Within transition-state theory on r2SCAN+rVV10, the reaction HfCl4 → HfCl3* + Cl* at a full inhibitor layer of CF3C2H4SH (bound by CF3C2H4SH → C3H4SF3* + ½ H2; 6.1 per nm²) on clean (111) facet of Cu (1.48 nm² slab cell, gas phase at 10 Pa) (remark: not checked against measurements; a higher saddle may lie on the way; a surface atom is drawn up, over an unknown barrier; an unconfirmed saddle; the product can fall back, so it assumes a further step that takes 1 s; with estimated vibrations) is found to have a log10 of the net turnover frequency in s⁻¹ at 150 °C, neglecting competing reactions of -45.0, a log10 of the net turnover frequency in s⁻¹ at 250 °C, neglecting competing reactions of -38.7 and a log10 of the net turnover frequency in s⁻¹ at 350 °C, neglecting competing reactions of -34.4.
Within transition-state theory on optB88-vdW//r2SCAN+rVV10, the reaction Hf(NMe2)4 → Hf(NMe2)3* + NMe2* (Hf(NMe2)4 = tetrakis(dimethylamido)hafnium) at a full inhibitor layer of (dimethylamino)dimethyl(octyl)silane (bound by SiMe2(nOct)(NMe2) → SiC12H28N* + ½ H2; 1.9 per nm²), less one molecule per cell, on bare Ru(0001) (1.57 nm² cell, gas at 10 Pa) (remark: not checked against measurements; the product can fall back, so it assumes a further step that takes 1 s; the reference layer relaxed to a lower form; with estimated vibrations) is found to have a log10 of the net turnover frequency in s⁻¹ at 150 °C, neglecting competing reactions of -21.5, a log10 of the net turnover frequency in s⁻¹ at 250 °C, neglecting competing reactions of -21.2 and a log10 of the net turnover frequency in s⁻¹ at 350 °C, neglecting competing reactions of -21.0.
The reaction O-H* + HfCl4 → O-HfCl3* + HCl at a full inhibitor layer of benzoic acid (bound by PhCOOH + OH* → C7H5O2* + H2O; 5.0 per nm²), less one molecule per cell, on amorphous HfO2 with 6.7 OH per nm² (1.19 nm² cell, gas at 10 Pa) was studied in transition-state theory on rev-vdW-DF2//r2SCAN+rVV10 (remark: not checked against measurements; a higher saddle may lie on the way; a surface atom is drawn up, over an unknown barrier; an unconfirmed saddle; one patch of a glass that a learned potential made; the inhibitors move aside, over an unknown barrier; with estimated vibrations), where its log10 of the net turnover frequency in s⁻¹ at 150 °C, neglecting competing reactions equals -6.5, its log10 of the net turnover frequency in s⁻¹ at 250 °C, neglecting competing reactions equals -5.4 and its log10 of the net turnover frequency in s⁻¹ at 350 °C, neglecting competing reactions equals -4.6.
Within transition-state theory on r2SCAN+rVV10, the reaction [C4H11O3Si]H* + MoO2Cl2 → [C4H11O3Si]MoO2Cl* + HCl at a full inhibitor layer of butyltrihydroxysilane (bound by Si(nBu)(OH)3 → SiC4H11O3* + ½ H2; 5.2 per nm²) on clean (110) facet of Mo (1.54 nm² slab cell, gas phase at 10 Pa) (remark: not checked against measurements; from a constrained structure, not a true saddle; the adsorbed precursor is ionized, so this holds only at about one per cell; the reference layer relaxed to a lower form; the top may be a constrained point on the way into the layer; with estimated vibrations) is found to have a log10 of the net turnover frequency in s⁻¹ at 250 °C, neglecting competing reactions of -6.5, a log10 of the net turnover frequency in s⁻¹ at 400 °C, neglecting competing reactions of -5.3 and a log10 of the net turnover frequency in s⁻¹ at 550 °C, neglecting competing reactions of -4.4.
The reaction O-H* + Ir(MeCp)(chd) → O-Ir(chd)* + MeCpH (Ir(MeCp)(chd) = (1,3-cyclohexadiene)(methylcyclopentadienyl)iridium) on methylated a-SiO₂ (SiOCH model) with 2.8 Si-CH₃ and 1.4 OH per nm² (1.45 nm² slab cell, gas phase at 10 Pa) was studied in transition-state theory on r2SCAN+rVV10 (remark: this method missed its lab check on sticking probabilities; one patch of a glass that a learned potential made; the slab may have a lower form), where its log10 of the net turnover frequency in s⁻¹ at 150 °C, neglecting competing reactions equals -12.3, its log10 of the net turnover frequency in s⁻¹ at 250 °C, neglecting competing reactions equals -9.2, its log10 of the net turnover frequency in s⁻¹ at 350 °C, neglecting competing reactions equals -7.4 and its log10 of the net turnover frequency in s⁻¹ at 450 °C, neglecting competing reactions equals -6.3.
The reaction HfCp2Cl2 → Hf(C5H5)2Cl* + Cl* (HfCp2Cl2 = dichlorobis(cyclopentadienyl)hafnium) at a full inhibitor layer of butanethiol (bound by BuSH → C4H9S* + ½ H2; 6.1 per nm²) on clean (110) facet of W (1.48 nm² slab cell, gas phase at 10 Pa) was studied in transition-state theory on r2SCAN+rVV10 (remark: not checked against measurements; a structure isn't fully relaxed; a surface atom is drawn up, over an unknown barrier; from a constrained structure, not a true saddle; its electronic state is in doubt; the final products' energy is unknown; with estimated vibrations), where its log10 of the net turnover frequency in s⁻¹ at 150 °C, neglecting competing reactions equals -86.9, its log10 of the net turnover frequency in s⁻¹ at 250 °C, neglecting competing reactions equals -70.6 and its log10 of the net turnover frequency in s⁻¹ at 350 °C, neglecting competing reactions equals -59.6.
The reaction Ru(tmm)(CO)3 → Ru(tmm)(CO)2* + CO* (Ru(tmm)(CO)3 = tricarbonyl(trimethylenemethane)ruthenium) at a full inhibitor layer of (dimethylamino)dimethyl(octyl)silane (bound by SiMe2(nOct)(NMe2) → SiC12H28N* + ½ H2; 1.1 per nm²) on bare TiN(100) (1.78 nm² cell, gas at 10 Pa) was studied in transition-state theory on r2SCAN+rVV10 (remark: not checked against measurements; from a constrained structure, not a true saddle; other bonds change too; the product can fall back, so it assumes a further step that takes 1 s; the top may be a constrained point on the way into the layer; with estimated vibrations), where its log10 of the net turnover frequency in s⁻¹ at 150 °C, neglecting competing reactions equals -6.9, its log10 of the net turnover frequency in s⁻¹ at 250 °C, neglecting competing reactions equals -7.5 and its log10 of the net turnover frequency in s⁻¹ at 350 °C, neglecting competing reactions equals -8.4.
The reaction Mo(CO)6 → MoC5O5* + CO* on adsorbate-free (010) face of NiSi (Miller indices referred to the Pnma cell with b shortest) (1.13 nm² slab cell, gas phase at 10 Pa) was studied in transition-state theory on optB88-vdW//r2SCAN+rVV10 (remark: r2SCAN+rVV10 missed its lab check on sticking probabilities; the product can fall back, so it assumes a further step that takes 1 s; the slab has a lower form), where its log10 of the net turnover frequency in s⁻¹ at 150 °C, neglecting competing reactions equals 1.1, its log10 of the net turnover frequency in s⁻¹ at 250 °C, neglecting competing reactions equals 0.8, its log10 of the net turnover frequency in s⁻¹ at 350 °C, neglecting competing reactions equals -0.1 and its log10 of the net turnover frequency in s⁻¹ at 450 °C, neglecting competing reactions equals -1.9.
The reaction N-H* + Ru(dmbd)(CO)3 → N-Ru(CO)3(dmbd·H)* (Ru(dmbd)(CO)3 = tricarbonyl(2,3-dimethylbutadiene)ruthenium) on β-Si₃N₄(0001) with 6.0 Si-H/nm² and 6.0 NH/nm² (1.50 nm² slab cell, gas phase at 10 Pa) was studied in transition-state theory on ωB97M-V//r2SCAN+rVV10 (remark: r2SCAN+rVV10 missed its lab check on sticking probabilities; a lower path may exist; with estimated vibrations), where its log10 of the net turnover frequency in s⁻¹ at 150 °C, neglecting competing reactions equals -32.5, its log10 of the net turnover frequency in s⁻¹ at 250 °C, neglecting competing reactions equals -26.4, its log10 of the net turnover frequency in s⁻¹ at 350 °C, neglecting competing reactions equals -22.3 and its log10 of the net turnover frequency in s⁻¹ at 450 °C, neglecting competing reactions equals -19.3.
Within transition-state theory on rev-vdW-DF2//r2SCAN+rVV10, the reaction O-H* + HfCl4 → O-HfCl3* + HCl at a full inhibitor layer of butanethiol (bound by BuSH + OH* → C4H9S* + H2O; 5.5 per nm²), less one molecule per cell, on OH-terminated wurtzite ZnO(0001) with a bridging hydroxyl density of 5.6 nm⁻² (1.44 nm² slab cell, gas phase at 10 Pa) (remark: not checked against measurements; from a constrained structure, not a true saddle; other bonds change too; the polar slab has an unscreened field; the top may be a constrained point on the way into the layer; with estimated vibrations) is found to have a log10 of the net turnover frequency in s⁻¹ at 150 °C, neglecting competing reactions of -3.5, a log10 of the net turnover frequency in s⁻¹ at 250 °C, neglecting competing reactions of -3.0 and a log10 of the net turnover frequency in s⁻¹ at 350 °C, neglecting competing reactions of -2.7.